Calculated properties

When Ti in an interstitial position in fluorite CaF2 is calculated with r²SCAN (remark: the spin is unsure; a lower state may be missing), the number of singly occupied orbitals in the +2 charge state is 2, the number of singly occupied orbitals in the +1 charge state is 1, the number of singly occupied orbitals in the 0 charge state is 0.0, the on-site magnetic moment of Ti in the +2 charge state, integrated over the PAW sphere is 1.68 μB and the on-site magnetic moment of Ti in the +1 charge state, integrated over the PAW sphere is 0.83 μB.